First-principles data

compound, space group, case, functional, result
IrCu2Zn, "R3m, No. 160", (0001) surface plane, DFT-r2SCAN, surface energy γ 1.34 J/m²
Ta4PtZn2, P6222, (11-20) surface, DFT-r2SCAN, work function 4.72 eV
tantalum carbosulfide, "P3m1, No. 156", -, r2SCAN+rVV10, K_0 82 GPa
Ba8ScHf3Ta4O24, "Pm-3m, No. 221", compare: mixture, RPBE, RPBE equilibrium volume 14.73 Å^3/atom; E_form (GGA-RPBE) -2.917 eV/atom
Al2CS, "P-4m2, No. 115", -, "RPA on RPBE's orbitals, for r2SCAN's lowest face", surface energy in the random phase approximation 1.42 J/m²
mäkinenite (nickel selenide), -, (12-32) surface plane, DFT-r2SCAN, surface energy γ 0.60 J/m²
ZrRuAs, P-62m, (10-11) surface, DFT-r2SCAN, work function 3.89 eV
ScGaO3, "C2/m, No. 12", -, DFT-r2SCAN, formation energy per atom -2.97 eV/atom
Sc4Hf3O12, "P-1, No. 2", -, DFT-HSE06, calculated band gap E_g 5.99 eV
YTh2GeSi4, Amm2, -, DFT-HSE06, crystallographic density D_x 7.17 g cm⁻³; energy relative to competing phases 42 meV atom⁻¹
double perovskite Pb2MgTeO6, "R-3, No. 148", Sb_Te center, "the study of a defect (r2SCAN+rVV10, against HSE06's band edges)", ΔE_f of the defect at midgap under optimal growth conditions for its formation -0.25 eV
CsSnTe2, "I4/mcm, No. 140", -, r2SCAN+rVV10, frequency of the lowest-lying optic mode at the zone centre -59 cm^-1; highest Γ-point phonon frequency without LO–TO splitting 161 cm^-1
GeSi2O6, "Pnma, No. 62", -, r2SCAN+rVV10, V/N 8.5 Å^3/atom
BaSc12Al6N9, "P-31m, No. 162", -, DFT-r2SCAN, shear modulus G 43 GPa; elastic modulus (E) 108 GPa
InTi3S6, "C2/m, No. 12", -, r2SCAN+rVV10, crystallographic density D_x 3.63 g cm⁻³; energy relative to competing phases 38 meV atom⁻¹; cohesive energy of the solid 4.99 eV/atom; density of states at the Fermi level 0.40 per eV per atom
CsHf16C12Sb8, P-3m1, -, r2SCAN+rVV10, shear modulus G 33 GPa; elastic modulus (E) 85 GPa